DFT results

orthorhombic CuSe2, neutral interstitial hydrogen atom (H_{i}), 24-atom cell, Se-rich; LDA (remark: doubtful: it includes the strain energy of another functional's geometry); formation enthalpy 0.37 eV
calcium palladium arsenide CaPd2As2 [I4/mmm], neutral arsenic antisite on the palladium site (As_{Pd}), 25-atom cell, from the pure elements; PBEsol; formation enthalpy 2.05 eV
silver copper gallium oxide AgCuGa2O4 [P-6m2], neutral interstitial gallium (Ga_{i}), 32-atom cell, from the pure elements; PET-OMat-S (machine-learned potential); formation enthalpy 2.34 eV
TaNbN2 [P-6m2], neutral N vacancy, 48-atom cell, from the pure elements; PBEsol; formation enthalpy 2.98 eV
SnMg2SiN4 [Pc], neutral interstitial magnesium (Mg_{i}), 32-atom cell, from the pure elements; r²SCAN; formation enthalpy 3.47 eV
Lu2Si4TaNbO16 [P-4m2], neutral oxygen vacancy defect (Vac_{O}) (site 2 of 4), 24-atom cell, from the pure elements; SevenNet-0 (machine-learned potential); formation enthalpy 5.32 eV
CaCN2 [C2/m], neutral carbon vacancy defect (Vac_{C}), under -0.5% of biaxial strain in the (0001) plane, 32-atom cell, from the pure elements; PBEsol; formation enthalpy 3.40 eV
Si [P-3m1], neutral monovacancy (Vac_{Si}), 36-atom cell, from the pure elements; PET-OMat-S (machine-learned potential); formation enthalpy 3.65 eV [measured: Si (Fd-3m): vacancy formation energy = 3.6 eV (error 0.5 eV)]
Sn2SiGe3 [P3m1], neutral tin vacancy defect (Vac_{Sn}) (site 2 of 4), 36-atom cell, from the pure elements; r²SCAN (remark: doubtful: it includes the strain energy of another functional's geometry); formation enthalpy 1.55 eV
intermetallic MnFePtNi [P4mm], neutral nickel vacancy defect (Vac_{Ni}), 32-atom cell, from the pure elements; PET-OMat-S (machine-learned potential); formation enthalpy 1.58 eV
cesium manganese iodide CsMnI3 [P63/mmc], neutral manganese vacancy defect (Vac_{Mn}), 30-atom cell, from the pure elements; MACE-MPA-0 (machine-learned potential) (remark: doubtful); formation enthalpy 1.15 eV
HfTi3O8 [Pm], neutral O vacancy (site 5 of 8), 24-atom cell, from the pure elements; WC (remark: doubtful: it includes the strain energy of another functional's geometry); formation enthalpy 5.80 eV
In7PAs6 [R3], neutral indium vacancy defect (Vac_{In}) (site 1 of 3), 28-atom cell, from the pure elements; PET-OMat-S (machine-learned potential); formation enthalpy 3.34 eV
CSi5N8 [I-4], neutral silicon vacancy defect (Vac_{Si}) (site 2 of 2), 56-atom cell, from the pure elements; PBEsol; formation enthalpy 10.40 eV
intermetallic Ti3Ta3Ru4Cu2 [P-3m1], neutral titanium vacancy defect (Vac_{Ti}) (8-fold site), 36-atom cell, from the pure elements; r²SCAN; formation enthalpy 2.54 eV
β-InSe [P63/mmc], neutral selenium vacancy defect (Vac_{Se}), 32-atom cell, In-rich; MACE-MPA-0+D3(BJ) (machine-learned potential); formation enthalpy 1.45 eV
La2TiBiO6 [R3], neutral La vacancy (site 2 of 2), 30-atom cell, from the pure elements; LDA (remark: doubtful: it includes the strain energy of another functional's geometry); formation enthalpy 5.17 eV
indium gallium aluminum arsenide InGaAlAs3 [P3m1], neutral arsenic antisite on the gallium site (As_{Ga}), 24-atom cell, from the pure elements; PBE; formation enthalpy 1.71 eV
GaB3As3Sb [Pmm2], neutral boron antisite on the arsenic site (B_{As}) (site 2 of 3), 32-atom cell, from the pure elements; PBE (remark: doubtful: it includes the strain energy of another functional's geometry); formation enthalpy 0.48 eV
inverse perovskite InLa3N, neutral nitrogen vacancy defect (Vac_{N}), 40-atom cell, from the pure elements; r²SCAN; formation enthalpy 4.24 eV
dolomite (MgCaC2O6), neutral carbon vacancy defect (Vac_{C}), 40-atom cell, from the pure elements; r²SCAN (remark: doubtful: it includes the strain energy of another functional's geometry); formation enthalpy 10.37 eV
Li5TiP3 [P-1], neutral Li-on-Ti antisite, 36-atom cell, from the pure elements; PET-OMat-S+D3(BJ) (machine-learned potential); formation enthalpy 3.36 eV
TiHfSi3Ge [Cm], neutral titanium vacancy defect (Vac_{Ti}) (site 2 of 2), 24-atom cell, from the pure elements; r²SCAN; formation enthalpy 3.00 eV
aluminum phosphide AlP [Imm2], neutral phosphorus antisite on the aluminum site (P_{Al}), under +0.8% of biaxial strain in the (110) plane, 32-atom cell, Al-rich; RPBE (remark: doubtful: it includes the strain energy of another functional's geometry); formation enthalpy 4.32 eV